Calculated properties

At the r2SCAN+rVV10 level, a Cl atom (bonded to Nb, and to 2 Ru of the surface; one of 2 alike) of intact adsorbed NbCl5 on bare Ru(0001) slab (adsorption density 0.99 nm⁻²) shows a bonded Cl–Nb distance of 2.64 Å, a distance from Cl to the nearest surface Ru atom of 2.49 Å, a longest adsorbate–surface Cl–Ru bond of 2.54 Å and a height above the topmost non-hydrogen atom of the adsorbate-free surface of 2.1 Å.